Simulation summary

Formula & Theory & Remark & Result \\
\hline
melt-quenched amorphous SiTaYON (26 at.% Si, 6.1 at.% Ta, 4 at.% Y, 44.7 at.% O and 19.2 at.% N) & DFT (r2SCAN) & a learned potential made the glass & energy of formation (E_form) -2.361 eV atom⁻¹ \\
melt-quenched amorphous (In0.72Ga0.28)2O3 & r2SCAN with HSE06's shift & a learned potential made the glass & refractive index at a wavelength of 633 nm 2.076 \\
melt-quenched amorphous silicon germanium oxide (Si0.55Ge0.45O2) & r2SCAN with HSE06's shift & a learned potential made the glass & computed Tauc gap 5.91 eV; refractive index at a wavelength of 633 nm 1.528 \\
melt-quenched amorphous silicon zinc aluminum oxide (Zn/(Si+Zn+Al) = 0.18, Al/(Si+Zn+Al) = 0.17) & r2SCAN with HSE06's shift & a learned potential made the glass & computed Tauc gap 5.22 eV; refractive index at a wavelength of 633 nm 1.550 \\
melt-quenched amorphous AlHfON (34 at.% Al, 8.5 at.% Hf, 36.2 at.% O and 21.3 at.% N) & r2SCAN+rVV10 & a learned potential made the glass & dens. 4.906 g/cm^3; Young's modulus 186 GPa; mean coordination of the cations 4.63; average distance between bonded atoms 1.913 Å; formation energy relative to the pure elements -2.56 eV atom⁻¹ \\
amorphous Hf88Sr12 oxynitride with 11% N & DFT (r2SCAN) & a learned potential made the glass & static relative permittivity 17.9 \\
melt-quenched amorphous AlSiON (20.4 at.% Al, 19.6 at.% Si, 40.8 at.% O and 19.2 at.% N) & r2SCAN with HSE06's shift & a learned potential made the glass & computed Tauc gap 5.33 eV; refractive index at a wavelength of 633 nm 1.767 \\
melt-quenched amorphous aluminum calcium silicon oxide (Ca/(Al+Ca+Si) = 0.26, Si/(Al+Ca+Si) = 0.19) & r2SCAN with HSE06's shift & a learned potential made the glass & computed Tauc gap 5.80 eV; refractive index at a wavelength of 633 nm 1.651 \\
melt-quenched amorphous Se-As-Te (39 at.% As and 9 at.% Te, balance Se) & r2SCAN with HSE06's shift & a learned potential made the glass & refractive index at a wavelength of 1550 nm 3.106 \\
amorphous Ge34As8Te58 & DFT (r2SCAN) & a learned potential made the glass & static relative permittivity 30.8 \\
melt-quenched amorphous zirconium lanthanum silicon oxide (La/(Zr+La+Si) = 0.29, Si/(Zr+La+Si) = 0.23) & DFT (r2SCAN) & a learned potential made the glass & static relative permittivity 17.6 \\
melt-quenched amorphous Te-In-Ge (20 at.% In and 16 at.% Ge, balance Te) & r2SCAN with HSE06's shift & a learned potential made the glass & refractive index at a wavelength of 1550 nm 4.207 \\